{"compound": "amorphous Si3N4 with 4.3 NH2 and 4.3 NH per nm²", "system": "(1-ethyl-1,4-cyclohexadiene)(ethylbenzene)ruthenium adsorbed on a full inhibitor layer of acetic acid (bound by AcOH + NH2* → C2H3O2* + NH3; 4.3 per nm²), 1.16 nm² cell", "method": "transition-state theory on rev-vdW-DF2//r2SCAN+rVV10", "remark": "not checked against measurements; crowded by its periodic images; one patch of a glass that a learned potential made; the slab has a lower form; with estimated vibrations", "E_a(molecular desorption, 250 °C) in the Arrhenius rate law [eV]": 0.72, "log10 of the molecular desorption rate constant in s⁻¹ at 150 °C": 10.5, "log10 of the molecular desorption rate constant in s⁻¹ at 250 °C": 12.1}
{"compound": "bare TiN(100)", "system": "bis(cyclopentadienyl)ruthenium adsorbed on a full inhibitor layer of acetic acid (bound by AcOH → C2H3O2* + ½ H2; 5.6 per nm²), 1.78 nm² cell", "method": "transition-state theory on optB88-vdW//r2SCAN+rVV10", "remark": "not checked against measurements; with estimated vibrations", "E_a(molecular desorption, 250 °C) in the Arrhenius rate law [eV]": 0.51, "log10 of the molecular desorption rate constant in s⁻¹ at 150 °C": 10.2, "log10 of the molecular desorption rate constant in s⁻¹ at 250 °C": 11.4, "log10 of the molecular desorption rate constant in s⁻¹ at 350 °C": 12.1}
{"compound": "clean Ru(0001) surface", "system": "hexafluoroacetylacetone (enol) adsorbed, 1.01 nm² periodic slab model", "method": "transition-state theory on r2SCAN+rVV10", "E_a(molecular desorption, 250 °C) in the Arrhenius rate law [eV]": 2.80, "log10 A (s⁻¹), molecular desorption, 250 °C": 19.9, "log10 of the molecular desorption rate constant in s⁻¹ at 150 °C": -13.5, "log10 of the molecular desorption rate constant in s⁻¹ at 250 °C": -7.1, "log10 of the molecular desorption rate constant in s⁻¹ at 350 °C": -2.8, "log10 of the molecular desorption rate constant in s⁻¹ at 450 °C": 0.3}
{"compound": "bare W(110)", "system": "isopropoxodimethylaluminium adsorbed, 1.13 nm² cell", "method": "transition-state theory on r2SCAN+rVV10", "E_a(molecular desorption, 250 °C) in the Arrhenius rate law [eV]": 2.95, "log10 A (s⁻¹), molecular desorption, 250 °C": 20.0, "log10 of the molecular desorption rate constant in s⁻¹ at 150 °C": -15.2, "log10 of the molecular desorption rate constant in s⁻¹ at 250 °C": -8.4, "log10 of the molecular desorption rate constant in s⁻¹ at 350 °C": -3.9, "log10 of the molecular desorption rate constant in s⁻¹ at 450 °C": -0.6}